MgPb3S2Se2 (R3m, #160), Ge substitutional on Pb (Ge_Pb) (next to 6 S), sublattice concentration 1/12; optB88-vdW; theoretical largest energy gap near the Fermi level 0.508 eV; theoretical electronic gap between occupied and empty levels 0.508 eV